compound	case	method	remark	result
bare W(110)	reaction Ru(EtCp)(NC4H4) → C11H12NRu* + H* (by C-H scission; Ru(EtCp)(NC4H4) = (ethylcyclopentadienyl)(pyrrolyl)ruthenium), 1.13 nm² cell, gas at 10 Pa	transition-state theory on r2SCAN+rVV10	this method missed its lab check on sticking probabilities; with estimated vibrations	log kb (base 10, backward reaction, s⁻¹) at 250 °C 5.1; base-10 logarithm of the reactive sticking coefficient, 250 °C 0.0
ZrF₄ in the amorphous phase	reaction Zr* + 4 F* + 2 Hhfac(g) → Zr vacancy + ZrF2(hfac)2(g) + 2 HF(g) at a top Zr atom (originally bonded to 6 F), surface unit cell of 1.39 nm²	RPBE//r2SCAN+rVV10	r2SCAN+rVV10 missed its lab check on which materials etch; one site of one small amorphous model	net reaction energy per atom removed 1.76 eV
CH₃C(O)₂CHC(CH₃)O* dissociation to CH₃C(O)₂CHC(CH₂)O* + H* at the (101̄5) surface of ruthenium	-	r2SCAN+rVV10//rev-vdW-DF2	not checked against measurements	reaction energy at infinite separation of the adsorbed species -0.80 eV
gas-phase ligand-exchange TS for BBr₃ + Zn(C₂H₅)₂ → BBr₂CH₂CH₃ + Zn(C₂H₅)Br	singlet PES	ωB97X-D3(BJ)	-	magnitude of the imaginary wavenumber 262 cm⁻¹; length of the additional Br-Zn bond between the two reactants 2.91 Å; Mayer bond order of the additional Br–Zn bond between the two reactants 0.14; net Hirshfeld charge on the first reactant moiety 0.02 e
aminated monoclinic-phase HfO₂(001) whose surface holds 3.8 bridging NH₂ and 3.8 bridging OH per nm²	etch step *Hf + *OH + HCl(g) + H2O(g) → *Hf-Cl + H2O(g) + H2O(g) (HCl turning OH into H2O, with H2O as the proton's relay), surface unit cell of 1.06 nm²	RPBE//r2SCAN+rVV10	not checked against measurements; a barrierless path may exist; the surface is metastable, as it has a lower form	forward activation barrier starting from the adsorbed reactant 0.20 eV; ETS − E_separated reactants 0.24 eV
otherwise H-covered Si(001)-2×1	band of the Ge-Cl stretch of Cl bonded to Ge (one mode per cell) at the reacting site before the step Cl* + H* → HCl(g) (with one atom from each of two neighbouring top atoms that aren't dimerised (GeH-Cl and GeH-H); each site atom also has an outer H), 2.4 nm² cell	rev-vdW-DF2	-	ν̃_harm 364 cm⁻¹
aqueous conversion of [Co(C3H6NO3)(H2O)4]⁺ (octahedral, quartet, ligand bound by 1 amine N and 1 carboxyl O, protonated at alcohol O) to [Co(C3H6NO3)(H2O)3]⁺ (octahedral, quartet, ligand bound by 1 alcohol OH, 1 amine N and 1 carboxyl O, protonated at coordinated alcohol O)	balanced by liquid water; ligand, in any protonation state: L-serinate	r2SCAN-D4/SMD//B3LYP-D4 with no outer waters	not checked against measurements	standard-state Gibbs free energy change (25 °C) 0.7 kJ/mol
Si₃H₈ on Si-terminated tetragonal WSi₂(112)	-	optB88-vdW//rev-vdW-DF2	the same calculation in rev-vdW-DF2 missed its lab check	adsorption energy E_ads (negative = bound) -0.64 eV; formation energy relative to SiH₄(g) and H₂(g) -0.44 eV
interstitial O at the asymmetric 48.9° grain boundary (1 -4 0)/(-10 -2 7) (Σ51) in bcc Mo	site ranked 49 of 121 from the most stable by a learned potential, 0.81 solute atoms per nm²	r²SCAN	not checked against measurements	ΔE_seg (reference: solute at its most stable site in bulk Mo, negative = favourable) -1.92 eV
a-Al₂O₃ with a surface OH coverage of 7.2 per nm²	reaction O-H* + MoO2Cl2 → O-MoO2Cl* + HCl at a full inhibitor layer of hexanethiol (bound by HexSH + OH* → C6H13S* + H2O; 4.5 per nm²), 1.11 nm² surface unit cell	r2SCAN+rVV10	one patch of a glass that a learned potential made; the slab has a lower form	H–Cl distance between the reacting atoms in the transition state 1.40 Å; Mo–O distance between the reacting atoms in the transition state 2.19 Å; O–H distance between the reacting atoms in the transition state 1.53 Å; Mo–Cl distance between the reacting atoms in the transition state 2.68 Å
amorphous In-Ga-Zn-O (In:Ga:Zn = 4:2:3)	O atom (bonded to 1 In, 1 Ga and 1 Zn at 1.81 to 2.14 Å), pristine, quenched model 4	LAK on r2SCAN geometries	such values missed their lab check; a learned potential made the glass	¹⁷O quadrupole coupling C_Q (eQV_zz/h) 4.22 MHz
amorphous InGaZnO4 of low density (4.75 g/cm³)	O atom (bonded to 1 In, 1 Ga and 1 Zn; 2.70 Å from the defect) (the lower in coupling of 2 such) at an O vacancy holding one H (charge -1; as H on metal; the missing O was bonded to 1 In and 2 Ga; nearest metals Ga at 1.6 Å, Ga at 1.8 Å, In at 2.3 Å, Zn at 3.2 Å and Zn at 3.2 Å)	r²SCAN	such values missed their lab check; a learned potential made the glass; metals trap two of the electrons, and in HSE06 such forms are almost never as stable as charge +1	¹⁷O quadrupole coupling C_Q (eQV_zz/h) -4.04 MHz; electric-field-gradient (EFG) asymmetry η 0.84
α-cristobalite SiO₂(101) with 4.9 Q3 silanols per nm²	etch step (*O)2(*S)SiF + HF(g) + H2O(g) → (*O)(*S)SiF2 + *OH + H2O(g) (HF breaking the Si-O back bond, with H2O as the proton's relay; S in place of one of the site's O neighbours), surface unit cell of 1.63 nm²	RPBE//r2SCAN+rVV10	not checked against measurements	ΔEco-ads of the two molecules prior to reaction (negative means binding) -0.60 eV; E_rxn, isolated reactants to isolated products 0.40 eV; energy of reaction at the most favorable site found, from isolated reactants to desorbed products -0.03 eV; reaction energy before product desorption, relative to the separated reactants 0.43 eV
gas-phase dissociative electron attachment e⁻ + W(NMe2) → W⁻ + NMe2	-	PBE0-D3(BJ)//ωB97X-D3(BJ)	not checked against measurements	thermochemical threshold at 0 K 2.38 eV
gas-phase DEA reaction ReO₂Br + e⁻ → ReO₂ + Br⁻	-	B2GP-PLYP-D3(BJ)//ωB97X-D3(BJ)	not checked against measurements	thermochemical threshold at 0 K 1.15 eV
heterostructure of Al₂O₃ on 4H-SiC with (0001) substrate orientation	Al atom (bonded to 3 O at 1.81 to 1.85 Å and 1 C at 2.02 Å; 1.3 Å into the amorphous Al2O3 from the interface at the C face (000-1) of 4H-SiC) in a stack	HSE06 ΔSCF	atoms' shifts narrowly missed their lab check; one small model of the interface; the frozen core made Al's shifts 12% off in test molecules	aluminum 2p binding energy minus its average over the interior of the amorphous Al₂O₃ layer -0.23 eV
neutral Ag atom interacting with a neutral Ba atom in vacuum	lowest electronic state found, unrestricted calculation	scalar-relativistic r2SCAN	-	⟨S**2⟩ at r = 1.4 Å 0.77; ⟨S**2⟩ at r = 1.5 Å 0.76; ⟨S**2⟩ at r = 1.6 Å 0.76; ⟨S**2⟩ at r = 1.8 Å 0.76; ⟨S**2⟩ at r = 2 Å 0.75; ⟨S**2⟩ at r = 2.2 Å 0.75
amorphous In-Ga-Zn oxide (In:Ga:Zn = 1:3:6)	Zn atom (neighbours O at 1.89, 1.96 and 1.97 Å; nearest metal Zn at 2.58 Å; 1.96 Å from the defect) at an O vacancy holding one H (charge 0; as H on metal; the missing O was bonded to 4 Zn; nearest metals Zn at 2.0 Å, Zn at 2.0 Å, Zn at 2.0 Å, Zn at 2.2 Å and Zn at 3.2 Å)	LAK on r2SCAN geometries	not checked against measurements; a learned potential made the glass; it may ionize in a larger cell; the isotropic part lacks core polarization; this form is never the stable one in HSE06	isotropic ⁶⁷Zn hyperfine coupling constant 268 MHz; ⁶⁷Zn hyperfine coupling Axx (smallest-magnitude principal value) 256 MHz; zinc-67 principal hyperfine parameter A of intermediate magnitude 259 MHz; ⁶⁷Zn hyperfine tensor eigenvalue of greatest magnitude 288 MHz
extra H atom at the dangling bond of a Si atom bound to three O atoms near the interface of SiO₂ on the (0001) and (000-1) faces of 4H-SiC	depth 4.6 Å in a-SiO₂ from interface 1, on Si-face 4H-SiC (0001)	HSE06	one site in one model; a lower structure may be missing; this method missed its lab check	Eb(H) at constant q = 0 (vs. free H atom, Eb > 0 means bound) 4.24 eV; energy required to remove the bound H as a free atom when the Fermi level lies at the 4H-SiC valence band maximum (VBM) 2.18 eV; H binding energy Eb (free-atom reference, positive if bound, EF at 4H-SiC midgap) 3.75 eV; energy gain on capture of a neutral H atom from vacuum (Fermi level at the 4H-SiC conduction-band minimum, positive if exothermic) 4.21 eV
bare Ir(111)	reaction OH* → O* + H* (ligand's decomposition on a metal; following H2O → OH* + H), 1.02 nm² cell	transition-state theory on RPBE//r2SCAN+rVV10	-	log10 of k in 1/s for the activated step at a temperature of 100 °C 2.1; log10 of k in 1/s for the activated step at a temperature of 200 °C 4.4; log10 of k in 1/s for the activated step at a temperature of 300 °C 5.9; log10 of k in 1/s for the activated step at a temperature of 400 °C 7.0
the reaction 1/2 [RhCl(CO)2]2(g) + 1/2 H2O(g) → Rh(s) + 1/2 CO2(g) + 3/2 CO(g) + HCl(g)	-	r2SCAN+rVV10//rev-vdW-DF2	this method missed its lab check, putting depositions too far uphill	ZPE-uncorrected reaction energy (electronic energies only) 1.38 eV; Gibbs free energy of reaction at 200 °C and 1 bar partial pressure of each gas -0.05 eV; Gibbs free energy of reaction at 300 °C and 1 bar partial pressure of each gas -0.31 eV; Gibbs free energy of reaction at 400 °C and 1 bar partial pressure of each gas -0.57 eV
β-Si3N4(10-10) with 4.5 NH2 and 4.5 NH per nm²	etch step (*N)3Si(NH2) + HF(g) + NH3(g) → (*N)3SiF + NH3(g) + NH3(g) (HF replacing NH2, with NH3 as the proton's relay), 1.32 nm² cell	transition-state theory on r2SCAN+rVV10	this method missed its lab check on barriers	log10 of the rate constant of crossing the barrier in s⁻¹ (from an intermediate, 25 °C) 0.2; log10 of the rate constant of crossing the barrier in s⁻¹ (from an intermediate, 250 °C) 6.2; log10 of the rate constant of crossing the barrier in s⁻¹ (from an intermediate, 600 °C) 9.5
aqueous [Ni(C2H2O2S)(H2O)4]	octahedral, triplet, ligand bound by 1 carboxyl O and 1 thiol S; ligand, in any protonation state: thioglycolate	B3LYP-D4/C-PCM with no outer waters	-	highest harmonic vibrational frequency 3831 cm⁻¹
gaseous MoCl3(PMe3)⁻	anion of: trichloro(trimethylphosphine)molybdenum	ωB97M-V//ωB97X-D3(BJ)	-	spin degeneracy of the electronic ground state 5